HSE06+rVV10 on r²SCAN+rVV10 geometries gives one Re atom on unsupported monolayer h-BN with a four-atom pore (one N and its three neighbours missing) (remark: the same calculation in r2SCAN+rVV10 missed its lab check) an energy relative to an adatom on the pristine sheet (at its deepest site) of -9.46 eV.